Computed values

Q: What does DFT-LDA give for LiSrAs [P63/mmc]?
A: The hole effective mass (harmonic mean over directions) is 0.193 m0.